DFT results

MgGe₂HgTe₄ [P2/m, No. 10] by DFT (PBEsol) => θ_D from elastic constants 202.5 K
CdZr₂Al [P4/mmm, No. 123] by DFT (PBEsol) => θ_D from elastic constants 328.7 K
Ba₂AgAs [R-3m, No. 166] by DFT (PBEsol) => θ_D from elastic constants 151.7 K
Zr₂Ru₃PtSi₃ [Amm2, No. 38] by DFT (PBEsol) => θ_D from elastic constants 415.5 K
InGa4N5 [Imm2] by PET-OMat-S (machine-learned potential) => θ_D from elastic constants 552.4 K
SrCa₂Sb₂ [P-3m1, No. 164] by DFT (PBEsol) => θ_D from elastic constants 212.4 K
In4Sb3P [Cm] by PET-MAD-S 1.6 (machine-learned potential) => θ_D from elastic constants 204.8 K
CrGeF₆ [R-3, No. 148] by DFT (r2SCAN) => θ_D from elastic constants 340.8 K
ZrCoZn [Imma, No. 74] by DFT (PBEsol) => θ_D from elastic constants 396.1 K
Ag4Al [Immm] by DFT (PBEsol) => θ_D from elastic constants 247.4 K
CuAu-type CuInS₂ by DFT (PBEsol) => θ_D from elastic constants 283.6 K; vs experimental value: CuInS2 (chalcopyrite, I-42d): Debye temperature = 264 K
HfPtPd₂ [P4/mmm, No. 123] by DFT (PBEsol) => θ_D from elastic constants 344.1 K
Sc₂ZrN₃ [Immm, No. 71] by HSE12s => θ_D from elastic constants 858.0 K
BaSnWO₆ [P312, No. 149] by hybrid DFT (HSE06) => θ_D from elastic constants 323.4 K
InGaAl₂P₄ [P-4m2, No. 115] by DFT (PBEsol) => θ_D from elastic constants 417.4 K
InAl3AsSb3 [Pm] by PET-MAD-S 1.6 (machine-learned potential) => θ_D from elastic constants 258.3 K